formula  space group  system  functional  result
Ti4N3  I4/mmm  -  MS2  density of states N(E) averaged over approximately EF ± 0.2 eV 0.518 states/eV per atom
eta-AuSn₄  Ccce  -1.6% biaxial strain parallel to (010)  HSE06  density of states N(E) averaged over approximately EF ± 0.2 eV 0.369 states/eV per atom; mean biaxial stress (tension positive) -1.275 GPa